First-principles data

At the DFT-r2SCAN level, ZrFe₃Ba₄O₁₂ (Im3̄) shows a formation energy of -2.55 eV/atom.
At the DFT-r2SCAN level, BeFeSi (P4/nmm) shows a bulk modulus of 200 GPa.
According to DFT-r2SCAN, CuSrAs (P6₃/mmc) has a computed band gap of 0.11 eV.
According to DFT-r2SCAN, WScB₃ (Cmcm) has a volume of 9.9 Å³/atom.
According to DFT-HSE06, InTlSeS (P6₃mc) has a computed band gap of 0.61 eV.
At the r2SCAN+rVV10 level, Be₂MnP₂ (I4̄2d) shows a density of 3.17 g/cm³ and a cohesive energy of 4.05 eV/atom.
According to DFT-PBE, NpRh2Si2 (I4/mmm) has a density of 10.03 g/cm³, an energy above competing phases of -82 meV/atom, a cohesive energy of 5.94 eV/atom and a states at Fermi level of 1.14 per eV per atom.
At the r2SCAN+U level, RuFeSr₃O₇ (I4mm) shows a formation energy of -2.40 eV/atom.
According to DFT-r2SCAN, Bi₂PbIr₃ (P6/mmm) has a shear modulus of 22 GPa and a Young's modulus of 63 GPa.
At the r2SCAN+U level, Cr₃CoO₆ (R3̄) shows a net magnetic moment of 0.00 μB/atom.
According to DFT-r2SCAN, CoLi₅O₄ (C2) has a formation energy of -1.80 eV/atom.
Measurements on TiO2 (rutile, P42/mnm) find a bulk modulus of 222 GPa (298 K). At the r2SCAN+rVV10 level, TiO₂ (Pmmn) shows a bulk modulus of 87 GPa.